## Cu(111) with Ta in a quarter of its top layer
r2SCAN+rVV10 results
remark: the added element's arrangement is assumed
d-band centre of top-layer Cu relative to the Fermi level: -3.51 eV
d-band centre of top-layer Ta relative to the Fermi level: -0.45 eV